At the r2SCAN meta-GGA level, RhPtAl2 (P4/mmm) ((001) biaxial strain, ε∥ = -2.25%, ε⊥ = 0) shows a calculated energy gap of 0.0 eV.
According to DFT (PBEsol), Na2AlBC2 (P-6m2) (remark: doubtful) has an average volume per atom of 12 Å^3/atom.
According to PET-OMat-S (machine-learned potential), ordered Ge0.125Si0.875 (Pm) has a Debye temperature ΘD from the average sound velocity of 563.9 K.
At the GW (G0W0 from PBE) level, FePI (Pmn2_1) (+2% uniaxial strain parallel to [010]) shows a calculated smallest valence-to-conduction band gap at the same k-point of 0.742 eV.
According to PBE+U, Cd2FeSiO5 (P4/nmm) has a calculated E_CBM − E_VBM over the mesh k-points only (may exceed the true Eg, taken as 0 if below 0.1 eV) of 0.80 eV.
At the PET-OMAD-S (machine-learned potential) level, ordered MgS0.25Se0.25Te0.5 (Pm) (at 1.5 GPa) shows an average volume per atom of 27 Å^3/atom.
At the revPBE level, B2AsSb (P3m1) shows an average volume per atom of 16 Å^3/atom.
At the r2SCAN meta-GGA level, Pb3CdSn2S6 (Cmmm) ((100)-plane biaxial strain: +0.75%) shows an average volume per atom of 25 Å^3/atom.
At the PBE+D3(BJ) level, InGaS2 (P-3m1) (-0.75% biaxial strain in the (0001) plane) (remark: doubtful) shows a static dielectric constant ε0 of 9.
At the PBE+U level, Sr6Pr2Fe4O15 (C2) shows an average volume per atom of 16 Å^3/atom.
According to DFT (PBE), ZrCoH3 (Cmcm) has an average volume per atom of 8 Å^3/atom.
At the PBE+U level, K2Co2Si2O7 (P-31m) shows a maximum site-projected spin moment of 2.740 μ_B.
According to PBE+U, Cs2Ni3HfF12 (R-3m) has a formation energy of -3.0 eV per atom.
According to DFT (PBE), ordered W0.75Mo0.25Se2 (Imm2) (remark: doubtful) has an effective mass of electrons of 0.48 m_e.
At the DFT (PBE) level, CaCoNiAs2 (I-4m2) (+2% biaxial strain in the (110) plane) shows a net magnetic moment μ of 0.2 μ_B/atom.
According to DFT (PBE), ordered In0.25Ga0.75As0.5Sb0.5 (Pm) (+2.25% shear, axes [001] and [010]) has a mean distance to the closest neighbouring atom of 2.588 angstrom, a minimum distance from Ga to its nearest neighbors of 2.532 angstrom and a d_max from Ga to its first coordination shell of 2.714 angstrom.
According to DFT (PBEsol), Hf2SnO6 (P-3m1) has an effective mass of electrons of 0.59 m_e.
At the DFT (PBE) level, CaOsO2Se (P4/mmm) shows a D(E) averaged from about 0.2 eV below to about 0.2 eV above EF of 0.420 states/eV per atom.
According to SevenNet-l3i5 (machine-learned potential), BaCa4Si3 (P4/mmm) has a lowest zone-centre optic mode frequency (negative when imaginary) of 49.76 cm-1.
At the AM05 level, L10 PtFe (P4/mmm) shows a calculated energy gap of 0.0 eV.
At the PW91 level, La4Mn3FeSi4 (I-42m) shows a calculated energy gap of 0.0 eV.
According to MACE-MPA-0+D3(BJ) (machine-learned potential), BaPbZr2O6 (Amm2) has an average volume per atom of 15 Å^3/atom.
According to MACE-MPA-0 (machine-learned potential), Sc5InN6 (P-3m1) has an average volume per atom of 12 Å^3/atom.
At the DFT (PBE) level, W3Mn3B (Fd-3m) shows an average volume per atom of 13 Å^3/atom.